{"compound": "the product complex of the gas-phase ligand exchange Ta(CH3)3Br2 + Al(CH3)3 → Ta(CH3)4Br + Al(CH3)2Br", "system": "singlet", "method": "ωB97X-D3(BJ)", "entropy change from the isolated reactants at 298 K and 1 bar [J/(mol K)]": -193.0, "length of the additional Br-Al bond between the two reactants [Å]": 2.43, "Br-Al Mayer bond order (extra bond between the reactants)": 0.64, "sum of Hirshfeld atomic charges Σq over the fragment from reactant 1 [e]": 0.13}
{"compound": "vapor-phase conversion of W(CO)5 into WH(PH2)(CO)5 via PH3 oxidative addition", "method": "r²SCAN-D4//ωB97X-D3(BJ)", "remark": "the same calculation in ωB97M-V missed its lab check on transition metals' reaction enthalpies; a species has a lower, rearranged form", "ΔrH(298 K) [kJ mol⁻¹]": -33.6}
{"compound": "chlorinated (-111) facet of m-HfO2 carrying 9.2 Cl per square nanometre", "system": "ligand transfer Cl* + CF3COOH → CF3COO* + HCl, which hands CF3COO to a top Hf atom (originally bonded to 4 O and 3 Cl), surface unit cell of 1.31 nm²", "method": "r²SCAN+rVV10", "remark": "this method missed its lab check on barriers; a far lower form of the product probably exists; a lower path may exist; includes the strain of a crowded layer", "reverse reaction barrier with the products still adsorbed [eV]": 1.09}
{"compound": "reaction CHCHCHCHCHCCHCH* → CHCHCCHCH* + CHCHCH* on Al/Cu-terminated η2-CuAl(001) (axes b < c < a)", "method": "rev-vdW-DF2", "remark": "not checked against measurements", "ΔE_rxn (species adsorbed separately) [eV]": -0.22}
{"compound": "interstitial O in the near-interface region of the Al2SiO5/GaN(0001) system", "system": "1.3 Å into the amorphous Al2SiO5 from interface 2, the N face, (000-1), of GaN against Al2SiO5, bonded to 2 Al + 1 Si at charge +2, bonded to 3 Al at charge -2, Fermi level at the VBM of GaN, against O2 molecules", "method": "HSE06", "remark": "one site in one model; the defect moves or rebonds away from this site; not checked against measurements", "formation energy, charge state +2 [eV]": 0.21, "formation energy, charge state +1 [eV]": -0.37, "formation energy, charge state 0 [eV]": -0.20}
{"compound": "NHNH(ads) → 2 NH(ads) on Rh(100)", "method": "harmonic transition-state theory on RPBE//rev-vdW-DF2", "log10(kf/s⁻¹) at 200 °C": 5.4, "log10(kf/s⁻¹) at 300 °C": 6.8, "log10(kf/s⁻¹) at 400 °C": 7.8, "log10 of the reverse rate constant in s⁻¹ at 300 °C, per site at unit coverages": -2.6, "log10 γ at 300 °C, γ = reaction probability per gas-surface collision": 0.0}
{"compound": "cubic GaAs", "system": "pair made of a gallium-on-arsenic antisite defect and a tellurium-on-arsenic substitution (Ga_As–Te_As), ground-state configuration in each charge state", "method": "r2SCAN", "remark": "the spin is unsure", "relaxation volume at charge +1, Fermi level at the top of the valence band [Å3]": 18.8, "relaxation volume for q = +1, EF at the CBM [Å3]": 36.5, "minimum dE_f/dε over defect orientations for biaxial tensile strain in the (001) plane, q = +1, EF at the VBM [meV/%]": -115, "maximum dE_f/dε over defect orientations for biaxial tensile strain in the (001) plane, q = +1, EF at the VBM [meV/%]": -63, "strain derivative of the defect formation energy for uniaxial stress along [110] (tensile strain positive), charge state +1, EF at the VBM, minimum over defect orientations [meV/%]": -82, "maximum strain derivative of the defect formation energy over orientations, uniaxial tension along [110], charge state +1, Fermi level at the VBM [meV/%]": 22}
{"compound": "amorphous indium gallium zinc oxide with an atomic ratio of In:Ga:Zn = 3:2:1", "system": "O atom (bonded to 2 In and 1 Ga; 2.62 Å from the defect) at interstitial H (charge -1; as a hydroxyl; nearest metals In at 2.6 Å, In at 2.6 Å, Ga at 2.7 Å, In at 2.7 Å and Ga at 3.0 Å)", "method": "HSE06 on r²SCAN geometries", "remark": "such values missed their lab check; a learned potential made the glass; it may ionize in a larger cell; metals trap two of the electrons, and in HSE06 such forms are almost never as stable as charge +1", "C_Q(¹⁷O) [MHz]": 5.98}
{"compound": "first transition state in the aqueous cleavage of the Si-O bond of Si(NH2)2(OH)-OSiH3 (a cluster model of silicon oxynitride) by OH⁻ with N(CH3)4⁺", "system": "3 further explicit waters, etchant at 1 mol/L, its parts already together, associative path; at this point: Si-O forms", "method": "B3LYP-D4/C-PCM", "Si–O distance to the leaving group [Å]": 1.665, "abs(ν_imag) [cm⁻¹]": 117, "Si···O distance for the bond being formed [Å]": 2.602, "angle between the forming bond and the leaving-group bond [deg]": 176}
{"compound": "monoclinic ZrO2", "space_group": "P21/c", "system": "Re on Zr's site, charge +3, atom: O with 1 Re at 1.83 Å and 2 Zr at 2.29 to 2.34 Å, 1.8 Å from the defect", "method": "r²SCAN ΔSCF", "remark": "such values missed their lab check", "O 1s core-level shift relative to the same site in the perfect crystal [eV]": 1.89, "O 1s core-level binding energy shift relative to the average over O sites in the perfect crystal [eV]": 1.67, "O 1s BE shift due to initial-state effects, relative to the same lattice site in the pristine bulk [eV]": 2.56, "ΔEB(O 1s) due to final-state effects (vs. the same site in the pristine host) [eV]": -0.67}
{"compound": "S-covered Mo(211) at a coverage of 4.1 S atoms/nm², starting from the clean surface", "system": "removal of one surface atom as Mo(g), surface unit cell of 0.97 nm²", "method": "RPBE//r²SCAN+rVV10", "remark": "not checked against measurements; an upper bound; r2SCAN+rVV10's magnetism here may be an artefact", "energy required for removal at the least strongly held site found, any ligands being taken from the surface [eV]": 6.23}
{"compound": "(2×1)-reconstructed Si(100) surface with each dimer atom capped by a single H", "system": "etch step (*Si)2(*SiH)SiBr + Br2(g) → (*Si)2SiBr2 + *SiHBr (Br2 breaking the Si-Si dimer bond), 1.18 nm² supercell", "method": "rev-vdW-DF2//r²SCAN+rVV10", "remark": "r2SCAN+rVV10 missed its lab check on barriers; a lower path may exist; for an etchant aimed at that atom, though a free one may go elsewhere; the molecule's second half may instead land elsewhere or escape", "reverse barrier height [eV]": 2.17}
{"compound": "amorphous Ga-Zn oxide (Ga:Zn = 1:5)", "system": "O atom (bonded to 4 Zn; 3.28 Å from the defect) at interstitial H (charge -1; as a hydroxyl; nearest metals Zn at 2.5 Å, Zn at 2.5 Å, Zn at 2.6 Å, Zn at 2.6 Å and Zn at 2.9 Å)", "method": "HSE06 on r²SCAN geometries", "remark": "such values missed their lab check; a learned potential made the glass; it may ionize in a larger cell; metals trap two of the electrons, and in HSE06 such forms are almost never as stable as charge +1; includes a lasting rearrangement of the glass", "C_Q(¹⁷O) [MHz]": 1.54}
{"compound": "one In adatom on bare α-quartz SiO2(0001) with a siloxane-closed (Si–O–Si) termination", "method": "HSE06+D3(BJ)//r²SCAN+rVV10", "remark": "the same calculation in r2SCAN+rVV10 missed its lab check on metal adatoms", "adsorption energy referenced to the isolated gas-phase atom (negative if bound) [eV]": -0.442}
{"compound": "N1 Ta2", "space_group": "P-31m", "system": "phosphorus hopping between interstitial positions, stable site: P in place of N, N pushed out, slowest path, the [001] direction", "method": "r²SCAN+rVV10 + harmonic transition-state theory on rescaled r²SCAN geometries and vibrations", "remark": "not checked against measurements; the lowest interstitial has a host atom off its site, which may take a high barrier to reach; in the undisturbed crystal it would dissolve less, bind to vacancies more strongly and perhaps move faster; one saddle of the network is mostly a move of host atoms, with an assumed prefactor; reaching this path from the most stable site may cost more", "log10 of the diffusion coefficient in m²/s at 100 °C": -51.6, "log10 of the diffusion coefficient in m²/s at 400 °C": -31.5, "log10 of the diffusion coefficient in m²/s at 800 °C": -22.2, "effective activation energy of diffusivity, −kB d(ln D)/d(1/T), at 400 °C [eV]": 3.34, "log10 of the diffusion pre-exponential factor D0 (m²/s) at 400 °C": -6.5}
{"compound": "hexagonal BN", "system": "pair made of a silicon-on-boron substitution and the boron vacancy (Si_B–V_B), at the measured lattice, charge -1, spin 1/2, about C1 symmetry, nucleus: Si with 4 N at 1.64 to 1.92 Å, part of the defect, 4.01 Å from the atom with the most spin", "method": "HSE06", "remark": "the isotropic part lacks core polarization", "eigenvalue of A(²⁹Si) closest to zero [MHz]": 0.17, "middle principal silicon-29 HFC value by magnitude [MHz]": 0.24, "²⁹Si HF tensor principal value Aii (largest in magnitude) [MHz]": 1.15}
{"compound": "wurtzite AlN", "space_group": "P6_3mc", "system": "pair made of a lithium-on-aluminum substitution and a silicon-on-aluminum substitution (Li_Al–Si_Al), charge state -1, C1 symmetry", "method": "HSE06 at r²SCAN's lattice", "smallest bond length r(Si–N) at the defect centre [Å]": 1.706}
{"compound": "Mg diffusion along the coincidence interface of Cu(111) with Ti(0001)", "system": "matched at 4:3 surface cells, rotated by 30°, Ti strained by -0.6% and -0.6%", "method": "PBEsol", "remark": "the same calculation in r2SCAN missed its lab check; an idealized interface; may depend on the cell's width", "Em(Mg_i) along [-101], interstitial or interstitialcy [eV]": 1.34, "Em(Mg_i) along [1-21], interstitial or interstitialcy [eV]": 1.34}
{"compound": "Mo substituting for Si at the Σ5 (310)[001] symmetric tilt grain boundary in fluorite CoSi2", "system": "one solute per 0.89 nm² of boundary area", "method": "RPBE", "remark": "not checked against measurements; the fracture surfaces are metastable; the host has moments that may be an artifact", "Rice-Wang ΔW_sep per solute, most favorable free-surface site on either side of the fracture (< 0 embrittling) [eV]": -1.12}
{"compound": "Hf1 O4 Zr1", "space_group": "Pc", "system": "pair made of a strontium-on-hafnium substitution and an yttrium-on-hafnium substitution (Sr_Hf–Y_Hf), ordered alloy, ground-state structure in each charge state", "method": "r2SCAN", "remark": "the pair may not be bound; not checked against measurements", "lowest principal elastic dipole moment at charge -3 and EF = Ev (positive sign: defect expands the lattice) [eV]": 22.2, "elastic dipole tensor, middle principal component, q = -3, EF at VBM, positive if the defect expands the lattice [eV]": 37.2, "highest principal component of the elastic dipole tensor, P_max (charge state -3, Fermi level at the valence band maximum, positive for expansion of the host) [eV]": 39.3}
{"compound": "supported Au_3 cluster on bare RuO2(110)", "system": "lowest-energy structure found, unreacted with the surface", "method": "r²SCAN+rVV10", "remark": "this method missed its lab check; the slab's magnetism may be an artefact", "energy gain per atom on clustering of isolated adatoms (positive if clustering is favorable) [eV]": 0.90, "ΔE for detaching one adatom to infinite separation on the surface [eV]": 0.99, "E/atom above the bulk metal [eV]": 1.04, "Eb = (E_slab + n E_atom − E_cluster/slab)/n [eV]": 2.78}
{"compound": "amorphous indium gallium zinc oxide with an atomic ratio of In:Ga:Zn = 3:1:1", "system": "nearest metal to an H on metal at an O vacancy holding one H (charge -1; with two electrons trapped on metals)", "method": "LAK ΔSCF on r²SCAN geometries", "remark": "not checked against measurements; a learned potential made the glass; without the cell's charged background, about 0.2 eV higher per unit of positive charge; most sites may ionize in a larger cell; some sites include a lasting rearrangement of the glass; most sites are probably less stable than at charge +1", "mean Ga 2p core-level binding-energy shift over 5 Ga sites (relative to the Ga mean in the defect-free film) [eV]": -0.24, "lowest Ga 2p chemical shift from the mean gallium binding energy in the defect-free film (5 sites where the atom is gallium) [eV]": -0.62, "Ga 2p binding energy minus its mean over Ga atoms in the defect-free film, highest of 5 sites where the atom in question is Ga [eV]": 0.05, "mean In 3d core-level binding-energy shift over 11 In sites (relative to the In mean in the defect-free film) [eV]": -0.03, "lowest In 3d chemical shift from the mean indium binding energy in the defect-free film (11 sites where the atom is indium) [eV]": -0.33, "In 3d binding energy minus its mean over In atoms in the defect-free film, highest of 11 sites where the atom in question is In [eV]": 0.32}
{"compound": "amorphous indium-gallium oxide (1:2 In:Ga)", "system": "O atom (bonded to 1 In and 2 Ga; 3.02 Å from the defect) at interstitial H (charge +1; as a hydroxyl; nearest metals Ga at 2.4 Å, In at 2.6 Å, In at 2.7 Å, In at 3.0 Å and Ga at 3.1 Å)", "method": "LAK on r²SCAN geometries", "remark": "such values missed their lab check; a learned potential made the glass", "C_Q(¹⁷O) [MHz]": 4.47}
{"compound": "hydroxylated (010) surface of β-Ga2O3 with OH densities of 5.8 nm⁻² (terminal) and 5.8 nm⁻² (bridging)", "system": "N atom (in C4H13N2OSn; bonded to 2 C and Sn) of the adsorbed product of the step O-Sn(NMe2)3* + H2O → O-Sn(NMe2)2(OH)* + HNMe2 (earlier: Sn(NMe2)4 binds at O-H and loses NMe2 as HNMe2), coverage 0.73 × 10¹⁴ cm⁻²", "method": "HSE06 ΔSCF on r²SCAN+rVV10 geometries", "remark": "not checked against measurements; the product may have lower forms", "N 1s binding energy shift with respect to N bound to 2 C and one Sn in gas-phase TDMASn [eV]": -0.24}
{"compound": "SiCl4 adsorbed on Si-terminated TaSi2(10-12) precovered with 6.5 I per nm²", "system": "1.53 nm² surface supercell", "method": "rev-vdW-DF2", "remark": "the surface itself rearranges; an adsorbed state may be short-lived; the search may have missed a lower arrangement of the layer", "longest Cl–Si bond in the adsorbed species [Å]": 2.04}
{"compound": "F diffusion into the Ir(111) surface", "system": "the most weakly bound atom of an adsorbed layer of 10.3 F atoms/nm² (6 per cell), with the others left on the surface, from its most stable site on the surface to that 2.15 to 4.3 Å deep", "method": "r²SCAN+rVV10 on rescaled rev-vdW-DF2 geometries", "remark": "not checked against measurements; the saddle leads to a state with a displaced host atom", "overall energy barrier without zero-point correction [eV]": 6.26}
{"compound": "Al1 Ru1", "space_group": "Pm-3m", "system": "vacancy-mediated cadmium diffusion, on the Ru sublattice, in a pair with one Ru vacancy", "method": "r2SCAN", "remark": "not checked against measurements; an upper bound; activation energies built on it missed their lab check", "migration barrier in all three dimensions [eV]": 2.37, "E_saddle,max (solute hops) − E_min (solute–vacancy pair) [eV]": 1.69}
{"compound": "(CH3)3CNH2* → CH3C(CH2)(CH3)NH2* + H* on Ru(0001) precovered with 1.3 dmpd nm⁻²", "system": "1.59 nm² cell, dmpd: 2,4-dimethylpentadienyl", "method": "harmonic transition-state theory on optB88-vdW//rev-vdW-DF2", "remark": "the same calculation in rev-vdW-DF2 missed its lab check on clean surfaces' barriers; may be too fast, as any rise to the separated fragments isn't counted", "log10(kf/s⁻¹) at 200 °C": 5.0, "log10(kf/s⁻¹) at 300 °C": 6.3, "log10(kf/s⁻¹) at 400 °C": 7.2}
{"compound": "single Ga adatom on monolayer WSe2", "method": "transition-state theory on rev-vdW-DF2 with r²SCAN+rVV10's prefactor", "remark": "the same calculation in r2SCAN+rVV10 missed its lab check on barriers; only a scale, as the barrier is under 3 kT", "adatom hop rate per path along the easy diffusion direction at 250 °C [s⁻¹]": 9.1e+10, "adatom hop rate per path along the easy diffusion direction at 400 °C [s⁻¹]": 1.7e+11}
{"compound": "bixbyite Y2O3", "system": "pair made of a calcium-on-yttrium substitution and a germanium-on-yttrium substitution (Ca_Y–Ge_Y), ground-state configuration in each charge state", "method": "DD-r²SCAN", "remark": "not checked against measurements", "ε(+2/+1) − Ev [eV]": 1.28, "pressure coefficient of the (+2/+1) transition level relative to the valence band maximum [meV/GPa]": -22, "d(EC − ET)/dp, +2/+1 level [meV/GPa]": 51}
{"compound": "reaction Ti(CH3)2Cp2* → Ti(CH3)Cp2* + CH3* on Si-terminated C54-TiSi2(111) precovered with 2.8 (Cp) per nm²", "system": "1.82 nm² surface supercell", "method": "optB88-vdW//rev-vdW-DF2", "remark": "the same calculation in rev-vdW-DF2 missed its lab check on clean surfaces' barriers; no saddle, and the path may rise further", "top of the proposed energy profile, referenced to the adsorbed reactant [eV]": 0.21}
{"compound": "4H-SiC", "space_group": "P63mc", "system": "B on Si's site next to Ge on Si's site, 4H polytype, charge -1, on the Si site with 4 C at 1.89 to 1.90 Å, atom: Ge with 4 C at 1.96 to 1.98 Å, part of the defect", "method": "r2SCAN", "ground-state Bader charge of Ge [e]": 1.47}